- the (314) twin boundary in C11b MoSi2: RPBE (remark: not checked against measurements) interfacial energy of the grain boundary 1.888 J/m^2
- (321) TB in C11b WSi$_2$: DFT (r2SCAN) (remark: not checked against measurements) specific grain boundary energy 1.558 J/m^2, interfacial excess volume per unit area 0.26 angstrom
- Σ = 13, (431)[$\bar{1}$11] symmetrical tilt boundary in f.c.c. Cu: DFT-PBEsol (remark: the same calculation in r2SCAN missed its lab check) interfacial energy of the grain boundary 0.977 J/m^2
- Σ19 (331)[1-10] symmetric tilt grain boundary in bcc W: DFT (r2SCAN) (remark: this method missed its lab check) specific grain boundary energy 2.812 J/m^2, interfacial excess volume per unit area 0.24 angstrom